Simulation summary

Q: What does AM05 give for monoclinic Ba2CaLa3Ge3Sn3 (C2) (remark: doubtful: it includes the strain energy of another functional's geometry)?
A: The formation enthalpy is -0.7 eV atom⁻¹.

Q: What does DD-RSH-CAM give for RbGdO2 (R-3m)?
A: The theoretical maximum bandgap in the neighbourhood of the Fermi energy is 6.061 eV, the theoretical energy separation between the highest filled and lowest empty states is 6.061 eV and the largest atomic spin magnetic moment is 6.996 μB.